Task: estimate the HSE06 (relaxed in HSE06) result for vacant O site in amorphous In–Ga–Zn oxide (In:Ga:Zn = 3:1:1) (remark: a learned potential made the glass; not checked against measurements; the RPA puts such levels lower in energy; some of its traps are shallow in r2SCAN, and may ionise in a larger cell).
Answer: standard deviation over samples of the transition level (+2/0, between each charge's most stable site) 0.23 eV

Task: estimate the DFT-r2SCAN result for interstitial hydrogen in amorphous indium gallium zinc oxide (In:Ga:Zn = 2:2:1) (remark: a learned potential made the glass; not checked against measurements; the RPA puts such levels lower in energy; some of its traps are shallow in r2SCAN, and may ionise in a larger cell).
Answer: standard deviation over samples of the transition level (+1/-1, between each charge's most stable site) 0.20 eV

Task: estimate the DD-PBE0 result for O-vacancy defect in low-density a-InGaZnO4 (5.53 g cm⁻³) (remark: a learned potential made the glass; not checked against measurements).
Answer: standard deviation over samples of the transition level (+2/0, between each charge's most stable site) 0.12 eV

Task: estimate the DD-PBE0 result for amorphous indium zinc oxide (In:Zn = 2:1 in atomic ratio) with interstitial hydrogen (remark: a learned potential made the glass; not checked against measurements).
Answer: standard deviation over samples of the transition level (+1/-1, between each charge's most stable site, counting only the hydride at -1) 0.08 eV